orthorhombic WV2C2 in Cmc21 | SevenNet-l3i5 (machine-learned potential) | heat of formation: -0.34 eV atom⁻¹
monoclinic GaCaP2O8 in C2/m | r²SCAN | heat of formation: -2.48 eV atom⁻¹
KYCl2Br2 in R3m | PBEsol | heat of formation: -2.06 eV atom⁻¹
orthorhombic GaCo3Fe2 in Cmmm | r²SCAN-L (remark: doubtful: it includes the strain energy of another functional's geometry) | heat of formation: -0.18 eV atom⁻¹